Formula	System	Method	Remark	P 2p3/2 core-level binding energy (CLBE, from the surface's pre-adsorption vacuum level, aligned to one measured peak) [eV]
clean α-Al₂O₃(0001) surface	P atom (bonded to 3 Cl, and to Al of the surface) of intact adsorbed PCl3, adsorbed at an areal density of 0.73/nm²	r2SCAN ΔSCF on r2SCAN+rVV10 geometries	its lab check passed, but had no case like this; at best metastable, as a reacted form is lower; less sure, as electrons probably drifted into a level that the hole pulls down	139.46